When Si: silicon with 1 B and 2 P added, and 2 Si removed, in charge state +1, structure 9ba8e2 is calculated with PBEsol, the energy relative to the initial configuration is -0.25 eV.

We ran PBEsol on HfO2: polar orthorhombic HfO2 with 1 Al, 1 La and 1 O added, and 2 Hf removed, in charge state −2, structure 43d53b and found that its energy relative to the initial configuration is -1.16 eV.